formula	space group	system	theory	result
monoclinic NiCu2Al intermetallic	Cm	neutral antisite Cu on the Ni sublattice, 36-atom cell	r2SCAN+rVV10	density of states N(E) averaged over approximately E_F ± 0.4 eV 0.436 states/eV per atom
tetragonal Sr4YSe5 (strontium yttrium selenide)	I4/m	S replacing Se (next to 4 Sr and 2 Y), 1 in 15	MS-PBEl	density of states N(E) averaged over approximately E_F ± 0.4 eV 0.264 states/eV per atom
tetragonal LaPdGeP	P4/nmm	neutral vacancy on the P sublattice, 32-atom cell	optB88-vdW	density of states N(E) averaged over approximately E_F ± 0.4 eV 0.509 states/eV per atom
orthorhombic Mg4La4Bi3SbO2	Amm2	-	GGA-PBEsol	density of states N(E) averaged over approximately E_F ± 0.4 eV 0.465 states/eV per atom; mixing energy relative to Mg2La2Sb2O and Mg2La2Bi2O in the I4/mmm structure 1.440 meV per atom
cubic La2Ir2O7 (lanthanum iridium oxide)	Fd-3m	N replacing O (next to 4 La), 1 in 28	r2SCAN+D3(BJ)	density of states N(E) averaged over approximately E_F ± 0.4 eV 0.404 states/eV per atom
orthorhombic Mo3VSe8 (molybdenum vanadium selenide)	Imm2	-	r2SCAN+rVV10	density of states N(E) averaged over approximately E_F ± 0.4 eV 0.337 states/eV per atom
monoclinic Sn3Ge8C3	Cm	-	HISS	density of states N(E) averaged over approximately E_F ± 0.4 eV 0.061 states/eV per atom
hexagonal PtAg3 intermetallic	P-6m2	Mg replacing Ag (next to 12 Ag), 16.7% Mg	HISS	density of states N(E) averaged over approximately E_F ± 0.4 eV 0.284 states/eV per atom
rocksalt LaSe	Fm-3m	-	r²SCAN	density of states N(E) averaged over approximately E_F ± 0.4 eV 0.551 states/eV per atom; highest Γ-point phonon frequency of the simulation cell 180.2 cm-1
tetragonal TiNb2Mo2Co intermetallic	I4/mmm	-	GGA-PBEsol	density of states N(E) averaged over approximately E_F ± 0.4 eV 0.857 states/eV per atom; G_H 67.74 GPa; VRH Young's modulus 183.9 GPa; mixing energy relative to Ti3Mo2Co and Nb3Mo2Co in the P4/mmm structure -37.22 meV per atom; ν_H 0.357; v_L (polycrystal) 5.880 km/s
tetragonal Sr2IrCoSi2 (strontium iridium cobalt silicide)	P-4m2	neutral vacancy on the Si sublattice, 24-atom cell	r2SCAN+rVV10	density of states N(E) averaged over approximately E_F ± 0.4 eV 0.619 states/eV per atom
YSc2Rh3	P4/mmm	neutral Rh-on-Y antisite, 24-atom cell	r2SCAN+SOC	density of states N(E) averaged over approximately E_F ± 0.4 eV 0.537 states/eV per atom
triclinic La4Pd2Ag5 intermetallic	P-1	neutral vacancy on the Ag sublattice (site 3 of 3), 33-atom cell	HSE03	density of states N(E) averaged over approximately E_F ± 0.4 eV 0.623 states/eV per atom
orthorhombic TaTi7N4 (tantalum titanium nitride)	Imma	middle pair	mBEEF	density of states N(E) averaged over approximately E_F ± 0.4 eV 0.464 states/eV per atom
orthorhombic Ta3VPt4 intermetallic	Fmm2	-	r2SCAN+D3(BJ)	density of states N(E) averaged over approximately E_F ± 0.4 eV 0.571 states/eV per atom; electron spin polarization in an energy window around E_F -20.00 %; highest spin magnetic moment among all atomic sites 1.477 Bohr magnetons; mixing energy relative to VPt and TaPt in the Pmma structure -28.09 meV per atom
orthorhombic TaW3Mo4 intermetallic	Pmmm	-	OFR2	density of states N(E) averaged over approximately E_F ± 0.4 eV 0.470 states/eV per atom